Calculated properties

Q: What does r2SCAN+rVV10 give for SrHfO3 perovskite (2 Al_Hf + 1 O vacancy per 8 f.u.) (lowest arrangement found, stress-free, space group Amm2) (remark: not checked against measurements)?
A: The O contribution to the valence band maximum is 0.97, the O character of the CBM is 0.35, the Sr character of the CBM is 0.34, the Hf character of the CBM is 0.23 and the Al character of the CBM is 0.08.

Q: What does r2SCAN+rVV10 give for rutile-type TiO2 with 2 Zn and 4 Ta substituted on the Ti sublattice per 12-formula-unit cell (lowest arrangement found, stress-free, space group Cmm2) (remark: not checked against measurements)?
A: The O contribution to the valence band maximum is 0.98, the Ti character of the CBM is 0.76 and the Ta character of the CBM is 0.19.

Task: estimate the r2SCAN+rVV10 result for TiO2 in its rutile form ((110) film clamped to the lattice of RhO2, space group Cmm2) (remark: not checked against measurements).
Answer: O contribution to the valence band maximum 1, Ti character of the CBM 0.95 and O character of the CBM 0.05

Task: estimate the r2SCAN+rVV10 result for TiO2 in its rutile form ((110) film, -1% epitaxial strain, Imma phase) (remark: not checked against measurements).
Answer: O contribution to the valence band maximum 0.97 and Ti character of the CBM 0.96

Task: estimate the r2SCAN+rVV10 result for rocksalt MgO with 4 Mg replaced by Be in a supercell of 16 formula units (single stress-free SQS cell, P1) (remark: not checked against measurements).
Answer: O contribution to the valence band maximum 0.97, O character of the CBM 0.51, Mg character of the CBM 0.33 and Be character of the CBM 0.16

Q: What does r2SCAN+rVV10 give for SrTiO3 (perovskite) ((110) epitaxy on SrMoO3, misfit fully accommodated elastically, film symmetry P1) (remark: not checked against measurements; its symmetry isn't settled)?
A: The O contribution to the valence band maximum is 0.98, the Ti character of the CBM is 0.92 and the O character of the CBM is 0.05.

Task: estimate the r2SCAN+rVV10 result for a rutile TiO2/HfO2 (101) superlattice (2 cation layers alternating with 1, no applied stress, P21/c space group) (remark: not checked against measurements; the rutile cell can't hold a distortion that may lower it).
Answer: O contribution to the valence band maximum 0.98 and Ti character of the CBM 0.94

Task: estimate the r2SCAN+rVV10 result for a perovskite cell of 8 BaTiO3 units with 2 of its barium atoms replaced by calcium (one special quasirandom structure, stress-free, space group P4mm) (remark: not checked against measurements).
Answer: O contribution to the valence band maximum 0.99 and Ti character of the CBM 0.96

Q: What does r2SCAN+rVV10 give for rock-salt MgO with 4 Ca for Mg in 16 formula units (one quasi-random cell, stress-free, space group P1) (remark: not checked against measurements)?
A: The O contribution to the valence band maximum is 0.97, the O character of the CBM is 0.40, the Mg character of the CBM is 0.39 and the Ca character of the CBM is 0.21.

Q: What does r2SCAN+rVV10 give for a rutile TiO2 supercell (8 formula units) with 1 Sn substituting for Ti ((101) thin film commensurately strained to RuO2, film space group P-1) (remark: not checked against measurements; for one orientation of the dopants)?
A: The O contribution to the valence band maximum is 0.99, the Ti character of the CBM is 0.93 and the O character of the CBM is 0.06.

Task: estimate the r2SCAN+rVV10 result for LaScO3 (perovskite) (film orientation: (110), biaxial strain: 0%, SG: P-1) (remark: not checked against measurements).
Answer: O contribution to the valence band maximum 0.95, Sc character of the CBM 0.58 and La character of the CBM 0.37

Q: What does r2SCAN+rVV10 give for rutile-type TiO2 with 1 Al and 1 Ta substituted on the Ti sublattice per 8-formula-unit cell (lowest-energy configuration found, (001) film under +2% biaxial strain, space group Cm) (remark: not checked against measurements)?
A: The O contribution to the valence band maximum is 0.96, the Ti character of the CBM is 0.85, the O character of the CBM is 0.08 and the Ta character of the CBM is 0.06.

Q: What does r2SCAN+rVV10 give for a rutile cell of 8 TiO2 formula units with 2 Ti replaced with Al and 1 O atom removed (most energetically favorable configuration examined, (100) film with +1% biaxial misfit strain, symmetry P1) (remark: not checked against measurements)?
A: The O contribution to the valence band maximum is 0.98, the Ti character of the CBM is 0.89 and the O character of the CBM is 0.09.

Q: What does r2SCAN+rVV10 give for rutile-structured TiO2 with Al-for-Ti and Cl-for-O substitutions (1 and 1, respectively, per 8-f.u. supercell) (stress-free Cm structure, most stable atomic arrangement found) (remark: not checked against measurements)?
A: The O contribution to the valence band maximum is 0.92, the Cl contribution to the valence band maximum is 0.07, the Ti character of the CBM is 0.91 and the O character of the CBM is 0.08.

Task: estimate the r2SCAN+rVV10 result for rutile TiO2 with 1 Al for Ti and 1 Ta for Ti in 8 formula units (lowest arrangement found, (101) film clamped to the lattice of IrO2, space group P1) (remark: not checked against measurements; for one orientation of the dopants).
Answer: O contribution to the valence band maximum 0.98, Ti character of the CBM 0.89, O character of the CBM 0.06 and Ta character of the CBM 0.05

Task: estimate the r2SCAN+rVV10 result for Sn-alloyed anatase TiO2 with 1 Sn on the Ti sublattice per 8 formula units (monoclinic Cm-phase film, (101) orientation, biaxial strain of +2%) (remark: not checked against measurements).
Answer: O contribution to the valence band maximum 0.97 and Ti character of the CBM 0.98

Q: What does r2SCAN+rVV10 give for RP Ca2ZrO4 ((001) film under +2% biaxial strain, Pbca) (remark: not checked against measurements)?
A: The O contribution to the valence band maximum is 0.95, the Zr character of the CBM is 0.83, the Ca character of the CBM is 0.13 and the O character of the CBM is 0.05.

Task: estimate the r2SCAN+rVV10 result for RP Ca3Hf2O7 ((001) film at 0% biaxial strain, space group Cmc21) (remark: not checked against measurements).
Answer: O contribution to the valence band maximum 0.94, Hf character of the CBM 0.75, Ca character of the CBM 0.18 and O character of the CBM 0.07

Task: estimate the r2SCAN+rVV10 result for a rutile cell of 16 TiO2 formula units with 2 Ti replaced with Al and 1 O atom removed (lowest arrangement found, (110) film strained 50% of the way to the lattice of IrO2, space group Cm) (remark: not checked against measurements; the rutile cell can't hold a distortion that may lower it; for one orientation of the dopants).
Answer: O contribution to the valence band maximum 0.99, Ti character of the CBM 0.94 and O character of the CBM 0.05

Q: What does r2SCAN+rVV10 give for rutile TiO2 with 4 Al for Ti and 2 O vacancies in 12 formula units (one quasi-random cell, stress-free, space group Pm) (remark: not checked against measurements)?
A: The O contribution to the valence band maximum is 0.98, the Ti character of the CBM is 0.90 and the O character of the CBM is 0.09.

Q: What does r2SCAN+rVV10 give for rutile-type TiO2 with 1 Be and 2 Ta substituted on the Ti sublattice per 8-formula-unit cell (stress-free Cm structure, most stable atomic arrangement found) (remark: not checked against measurements; the rutile cell is partly reconstructed)?
A: The O contribution to the valence band maximum is 0.97, the Ti character of the CBM is 0.89 and the O character of the CBM is 0.08.

Task: estimate the r2SCAN+rVV10 result for a perovskite cell of 8 BaTiO3 units with 7 of its barium atoms replaced by calcium (one quasi-random cell, stress-free, space group Pm) (remark: not checked against measurements).
Answer: O contribution to the valence band maximum 0.98, Ti character of the CBM 0.91 and O character of the CBM 0.06

Q: What does r2SCAN+rVV10 give for Hf-site co-substituted SrHfO3 perovskite (1 Mg + 2 Ta, 8-f.u. cell) (lowest-energy configuration found, relaxed to zero stress, space group P-1) (remark: not checked against measurements)?
A: The O contribution to the valence band maximum is 0.94, the Ta character of the CBM is 0.52, the Hf character of the CBM is 0.32, the O character of the CBM is 0.11 and the Sr character of the CBM is 0.05.

Task: estimate the r2SCAN+rVV10 result for a (110) superlattice of rock-salt MgO and BeO (3 and 1 cation planes in turn, stress-free, space group Pm) (remark: not checked against measurements).
Answer: O contribution to the valence band maximum 0.97, O character of the CBM 0.51, Mg character of the CBM 0.33 and Be character of the CBM 0.16